Simulation summary

When the band of the Hf-O stretch of OH bonded to Hf (mixed with the motion of the slab's own bonds; the highest in wavenumber of 3 such; one mode per cell) at the reacting site before the step Hf-O-H* + SiH(NMe2)3 → Hf-O-SiH(NMe2)2* + HNMe2 (earlier: HfCl4 binds at O-H and loses Cl as HCl, then H2O replaces the grafted group's Cl with OH, releasing HCl (three times)) on low-cristobalite SiO2(101) (single-silanol coverage: 4.9 nm⁻²) (1.6 nm² supercell) is calculated with GGA-PBEsol (remark: such values missed their lab check in r2SCAN+rVV10; less sure, as it couples to atoms that were held), the vibrational frequency in the harmonic approximation is 698 cm^-1.